Calculated properties

Ti3Y2Ge4 [P21/c] by DFT (r2SCAN) → Ge 4p orbital occupancy per atom 3.1, occupied Ge 4p band center relative to the Fermi level -2.73 eV
Au2Lu5Te2 [Cmce] by r2SCAN+rVV10 → Te 5s orbital occupancy per atom 1.6, occupied Te 5s band center relative to the Fermi level -12.47 eV, Te 5p orbital occupancy per atom 4.5, occupied Te 5p band center relative to the Fermi level -4.12 eV
Sr2Pd2Ag3 [C2/m] by DFT (r2SCAN) → Pd 4d orbital occupancy per atom 9.6, occupied Pd 4d band center relative to the Fermi level -2.59 eV, Ag 4d orbital occupancy per atom 9.9, occupied Ag 4d band center relative to the Fermi level -4.79 eV
SrRhGa6 [P4/mmm] by DFT (r2SCAN) → Rh 4d orbital occupancy per atom 8.4, occupied Rh 4d band center relative to the Fermi level -2.59 eV, Ga 4s orbital occupancy per atom 1.1, occupied Ga 4s band center relative to the Fermi level -6.62 eV, Ga 4p orbital occupancy per atom 2.1, occupied Ga 4p band center relative to the Fermi level -3.39 eV